DFT results

According to HSE, Ba2SrSnO in No. 123 (remark: doubtful: it includes the strain energy of another functional's geometry) has an energy of mixing from Ba3SnO and Sr3SnO in the Pm-3m structure of 17.48 meV/atom.